First-principles data

compound  symmetry  case  theory  remark  result
CoZnI3Br  P1  -  rVV10  -  calculated density 4.607 g/cc; mean distance to the closest neighbouring atom 2.537 angstrom; lattice constant a 5.790 angstrom; unit-cell edge length b 6.453 angstrom; lattice parameter c 7.100 angstrom; average distance from the Co site to its 4 nearest neighbors 2.571 angstrom
BeAg2TiSe4  I-4  at 1 GPa  CAM-B3LYP  -  theoretical bandgap 4.76 eV
ordered Zr0.25Ti0.75S2  P1, triclinic  -  PET-OMAD-S (machine-learned potential)  -  volume per atom 17.9 Å^3/atom
CaCo2O6  P-31m  +1.5% uniaxial strain along [11-20]  DFT-HSE06  doubtful: the cells may be in different spin or electronic states, so their differences needn't come from the stated change  density of states N(E) averaged over approximately EF ± 0.2 eV 0.106 states/eV per atom; largest local magnetic moment (spin contribution) 0.913 μB; total energy per atom referenced to zero strain -0.208 meV per atom; uniaxial stress (+ tensile, − compressive) 2.481 GPa
MgYAuGa  F-43m  +1% uniaxial strain along [110]  DFT (LDA)  -  total energy per atom referenced to zero strain 0.578 meV per atom; uniaxial stress (+ tensile, − compressive) 0.921 GPa
Co3Ni  Pm-3m  at 3 GPa  HISS  without LO-TO splitting  highest Γ-point phonon frequency 330 cm-1
ZrSe  Cmcm, orthorhombic  -  SevenNet-l3i5 (machine-learned potential)  -  volume per atom 20.1 Å^3/atom
ordered Rb0.8K0.2H  R-3m, rhombohedral  -  DFT-PBEsol  -  theoretical bandgap 2.76 eV
Zr3C2  P-3m1  -  DFT-PBEsol  -  bulk modulus B0 150 GPa
Ti2La2GeO9  C2/m, monoclinic  -  DFT-PBEsol  doubtful  hole eff. mass (directional harmonic avg.) 3.621 mₑ
MnRh2  C2/m  -  DFT-r2SCAN  not the ground state  ΔEf -0.23 eV per atom
VGaBa2O6  Fm-3m, cubic  -  mBEEF  -  effective mass of electrons 1.91 mₑ
Mo4NbAl  P-3m1, trigonal  -  OFR2  -  density of states N(E) averaged over approximately EF ± 0.2 eV 0.804 states/eV per atom
ordered ZnSe0.5Te0.5  I-42d, tetragonal  -  DFT-PBEsol  -  elastic tensor component C13 46.02 GPa; elastic tensor component C33 79.15 GPa; elastic tensor component C44 35.91 GPa; ν_VRH 0.300; isotropic aggregate VP 4.055 km/s; polycrystalline transverse sound velocity 2.167 km/s
Sr2Mn2OS2F2  I4/mmm  -  DFT-r2SCAN  -  effective mass of electrons 0.90 mₑ
GaBNSb  P3m1, trigonal  +3.6% biaxial strain in the (0001) plane  DFT-r2SCAN  -  relative change in the (0001) interplanar spacing -0.769 %